Calculated properties

F4FrGa (P4/nmm) by NEVPT2 => Cr³⁺ ⁴T2 band energy 1.71 eV, Cr³⁺ ⁴T1(F) band energy 2.87 eV
MgNaO4V (Pnma), ion: Cr3+, site: Mg by NEVPT2 => Cr³⁺ ⁴T2 band energy 1.85 eV, Cr³⁺ ⁴T1(F) band energy 2.87 eV
AlVMoO7 (P21) by NEVPT2 => Cr³⁺ ⁴T2 band energy 2.05 eV, Cr³⁺ ⁴T1(F) band energy 3.07 eV
Ba2O5Sc2 (Ima2) by NEVPT2 => Cr³⁺ ⁴T2 band energy 1.72 eV, Cr³⁺ ⁴T1(F) band energy 2.73 eV